DFT results

magnesium yttrium scandium nitride (MgY$_2$ScN) (space group P4/mmm, #123) was studied in PET-OMAD-S (machine-learned potential) (remark: without LO-TO splitting), where its maximum zone-center phonon frequency (no LO-TO splitting) equals 400 1/cm.
Be$_4$IrTl intermetallic (space group F$\bar{4}$3m, #216) was studied in DFT-LDA, where its enthalpy of formation equals 0.0 eV/atom.
Within PET-OMAD-S (machine-learned potential), BAl$_2$P$_2$As (space group I$\bar{4}$m2, #119) is found to have an average volume per atom of 18 Å³/atom.
Within PET-OMAD-S (machine-learned potential), MgIr$_2$Ga intermetallic (space group P4/mmm, #123) is found to have an average volume per atom of 14 Å³/atom.
MoRh$_6$Ga intermetallic (space group P4/mmm, #123) was studied in PET-OMAD-S (machine-learned potential) (remark: without LO-TO splitting), where its maximum zone-center phonon frequency (no LO-TO splitting) equals 247 1/cm.
Ta$_2$NbIr intermetallic (space group Fm$\bar{3}$m, #225) was studied in DFT (r2SCAN), where its average volume per atom equals 17 Å³/atom.
Within MACE-MPA-0 (machine-learned potential), TiNbTa$_4$ intermetallic (space group F$\bar{4}$3m, #216) (remark: without LO-TO splitting) is found to have a maximum zone-center phonon frequency (no LO-TO splitting) of 197 1/cm.
TaSrP$_2$O$_8$ (space group C2/m, #12) was studied in rVV10, where its computed E$_g$ equals 0.0 eV.
indium gallium aluminum arsenide (In$_2$Ga$_3$AlAs$_6$) (space group Pmm2, #25) was studied in DFT (PBEsol), where its enthalpy of formation equals -0.3 eV/atom.
Sr$_4$SiGeO$_8$ (space group F222, #22) (shear strain of +1.5% between the [100] and [001] directions) was studied in B3LYP, where its lowest zone-center optical phonon frequency (negative if imaginary) equals 74.63 1/cm.
Within SOGGA11, B$_2$PAs (space group P$\bar{4}$m2, #115) (at a pressure of 8 GPa) is found to have a computed E$_g$ of 0.7 eV.
Zn$_2$Pb$_3$S$_3$Te$_2$ (space group R3m, #160) was studied in hybrid DFT (HSE06), where its calculated density equals 6.856 g/cc, its mean nearest-neighbour (NN) spacing equals 2.739 Å, its cell parameter a equals 4.118 Å, its unit-cell edge length c equals 54.60 Å and its average distance from the Zn site to its 6 nearest neighbors equals 2.875 Å.
Within DFT (PBEsol), Mg$_2$YIr$_2$ intermetallic (space group I4/mmm, #139) is found to have a lowest zone-center optical phonon frequency (negative if imaginary) of 67.44 1/cm.
barium yttrium oxide (Ba$_2$Y$_2$O$_5$) (space group C2/m, #12) (ε_[100] = -4.5%, uniaxial) was studied in DFT (r2SCAN), where its lowest zone-center optical phonon frequency (negative if imaginary) equals 86.67 1/cm, its mean high-frequency relative permittivity equals 3.952 and its directionally averaged long-wavelength refractive index equals 1.988.
Mg2CdZnO4 (space group R-3m) (at 5 GPa) was studied in DFT (r2SCAN), where its computed smallest direct gap equals 2.532 eV.
CuAlI4 (space group I-4) was studied in PET-OMat-S+D3(BJ) (machine-learned potential), where its lowest zone-center optical phonon frequency (negative if imaginary) equals 47.29 1/cm, its average lattice thermal conductivity at 300 K equals 0.825 W/(m K), its κ$_L$ perpendicular to c at 300 K equals 0.703 W/(m K), its c-axis component of the lattice thermal conductivity tensor at 300 K equals 1.070 W/(m K) and its average lattice thermal conductivity of the isotopically pure crystal at 300 K equals 0.825 W/(m K).
Al$_3$GaBAs$_5$ (space group R3m, #160) was studied in PET-OMat-S (machine-learned potential), where its lowest zone-center optical phonon frequency (negative if imaginary) equals 47.26 1/cm.
Within DFT (r2SCAN), CuPd (space group P3m1) is found to have a mean density of states in a window of roughly ±0.2 eV centred on E$_F$ of 0.536 states/eV per atom, a ⟨v$_F$⟩ of 5.715 10⁵ m/s, a polarization-averaged intraband plasma energy of 6.455 eV, a free-carrier plasma energy in the ab plane of 6.858 eV, a ħω_p,c of 5.560 eV and a directionally averaged resistivity–mean free path product of 8.135 10⁻¹⁶ Ω m².
Experiment gives TiN (Fm-3m) a bulk modulus of 277 GPa. Within DFT (PBEsol), titanium nitride (TiN) (space group P6$_3$/mmc, #194) is found to have a compression modulus of 241 GPa.
Within r2SCAN+rVV10+SOC, rubidium lanthanum indium chloride (RbLaIn$_2$Cl$_6$) (space group R3, #146) (+1.6% (10$\bar{1}$0) biaxial strain, out-of-plane dimension fixed) (remark: doubtful: it relaxed to a cell whose proportions differ from the given one's by over 8%) is found to have a computed smallest direct gap of 3.567 eV.
magnesium yttrium fluoride (MgY$_2$F$_8$) (space group C2/m, #12) was studied in DFT (r2SCAN), where its enthalpy of formation equals -4.3 eV/atom.
Within DFT (PBEsol), Ca$_2$Cu$_2$In intermetallic (space group Immm, #71) is found to have a calculated density of 4.946 g/cc, a mean nearest-neighbour (NN) spacing of 2.745 Å, a cell parameter a of 4.338 Å, a unit-cell edge length b of 5.664 Å, a unit-cell edge length c of 8.802 Å and an average distance from the Ca site to its 15 nearest neighbors of 3.341 Å.
Cd$_2$PtAg intermetallic (space group P4/mmm, #123) was studied in DFT (PBEsol) (remark: doubtful), where its ⟨v$_F$⟩ equals 8.876 10⁵ m/s.
Hg$_2$Cu$_3$ intermetallic (space group C2/m, #12) was studied in DFT (PBEsol), where its computed E$_g$ equals 0.0 eV.